Computed values

With HSE, we obtain for the fluorine-scandium pair (F(O)–Sc(Hf)) in monoclinic HfO₂ (charge -1, spin 1/2, on the O site with 3 Hf at a mean 2.08 Å, about C1 symmetry, nucleus: Hf with 7 O at 2.04 to 2.24 Å, 3.54 Å from the atom with the most spin) a spin density integrated over the atom's Voronoi cell of 0.010 electrons and a d contribution to the site's PAW-sphere spin magnetisation of 0.010 electrons. With PBEsol on HSE06 geometries, we obtain for Ca on Zr's site next to Cl on O's site in monoclinic ZrO2 (space group P21/c) (charge 0, spin 1/2, on the O site with 3 Zr at a mean 2.09 Å, about C1 symmetry, nucleus: Zr with 6 O at 2.06 to 2.19 Å and 1 Cl at 2.48 Å, 4.42 Å from the atom with the most spin) (remark: this charge is never the stable one; the isotropic part is numerically unsure by about 3 MHz; the isotropic part lacks core polarization) a ⁹¹Zr isotropic hyperfine coupling constant of -2.25 MHz. With RPBE on r2SCAN geometries, we obtain for a bismuth-on-silicon substitution in MoSi₂ (space group I4/mmm) (remark: not checked against measurements; may not be converged with the cell's size) a dissolution energy of Bi with elemental bulk Bi and Si as reference states of 3.97 eV. With HSE06 on r2SCAN geometries, we obtain for a Zn atom (bonded to 4 O; 3.75 Å from the defect) at an O vacancy (charge 0; the missing O was bonded to 1 In, 1 Ga and 1 Zn; nearest metals Ga at 1.5 Å, In at 1.8 Å, Zn at 2.5 Å, Ga at 3.3 Å and Ga at 3.5 Å) in amorphous In-Ga-Zn-O (In:Ga:Zn = 1:4:1) (remark: such values missed their lab check; a learned potential made the glass) a C_Q(⁶⁷Zn) of -18.2 MHz. With ωB97X-D3(BJ), we obtain for gaseous PdF(acac) (name: (acetylacetonato)fluoropalladium) a ZPE of 3.159 eV. Calculations on an O atom (neighbours In at 2.06 Å (which has 5 O), In at 2.10 Å (5 O), In at 2.17 Å (5 O); 2.54 Å from the defect) at an O vacancy (charge 0; the missing O was bonded to 3 In and 1 Ga; nearest metals Ga at 1.5 Å, In at 2.2 Å, In at 2.2 Å, In at 2.8 Å and In at 3.6 Å) in amorphous In-Ga-Zn-O (In:Ga:Zn = 10:1:1) with HSE06 on r2SCAN geometries (remark: such values missed their lab check; a learned potential made the glass; the structure isn't a minimum in HSE06; includes a lasting rearrangement of the glass) yield a NQCC C_Q for ¹⁷O of 6.13 MHz and an EFG asymmetry parameter η of 0.72. Calculations on solute Mg atoms in Mo₂C (space group Pbcn) (rich limits from the elemental reference phases or the onset of spontaneous vacancy formation, neglecting secondary compound phases) with PBEsol on r2SCAN geometries (remark: not checked against measurements) yield a Mo-rich equilibrium activation enthalpy of interstitial diffusion, with its most stable site as the zero of energy of 5.70 eV and a C-rich equilibrium activation enthalpy of interstitial diffusion, with its most stable site as the zero of energy of 6.01 eV. Calculations on an O atom (bonded to 3 Zr at 2.07 to 2.19 Å; 1.6 Å from the defect's centre; 2.6 Å into the amorphous ZrO2 from the interface) at an O vacancy (charge +2; 4.1 Å into the amorphous ZrO2 from the interface) in a stack of a-ZrO₂/a-Al₂O₃ stack with HSE06 ΔSCF (remark: atoms' shifts narrowly missed their lab check; one small model of the interface; includes a wider rearrangement of the stack) yield an E_B − ⟨E_B⟩ for O 1s (average taken inside the amorphous ZrO₂ without the defect) of 0.63 eV. With RPBE on r2SCAN geometries, we obtain for Si migration by the vacancy mechanism in IrO2 (space group P42/mnm) (on Ir's site, paired with a vacancy of Ir) (remark: the same calculation in r2SCAN missed its lab check) a diffusion activation energy at constant vacancy concentration of 3.64 eV. Calculations on CH₃CH₂I* → CH₂CH₂I* + H* on Ir(111) precovered with 2.9 CH₂CHCH₂/nm² (1.03 nm² surface supercell) with harmonic transition-state theory on RPBE//rev-vdW-DF2 (remark: the layer rearranges into a higher form than its reference, and a lower one may exist; any barrier to entering the layer is left out; further bonds break past the saddle) yield a decadic logarithm of the reactive sticking coefficient at 300 °C in the absence of blocking by the layer of -17.0. Calculations on a gold-on-silicon substitution in 4H-SiC (4H polytype, charge 0, spin 3/2, on the hexagonal site of Si, about C3v symmetry, nucleus: C with 4 Si at 1.87 to 1.89 Å, 4.77 Å from the atom with the most spin, mean of 6 alike) with r2SCAN on HSE06 geometries yield a spin density integrated over the atom's Voronoi cell of 0.042 electrons. Calculations on sulfur in an interstitial position in 3C-GaP (ground-state configuration along the migration path) with r²SCAN (remark: not checked against measurements) yield a lowest principal elastic dipole moment at charge 0 (positive sign: defect expands the lattice) of 4.8 eV, an intermediate eigenvalue of the elastic dipole tensor in charge state 0 (positive for lattice expansion) of 6.9 eV and a maximum eigenvalue of the elastic dipole tensor P_ij for q = 0 (positive = expansive) of 24.5 eV.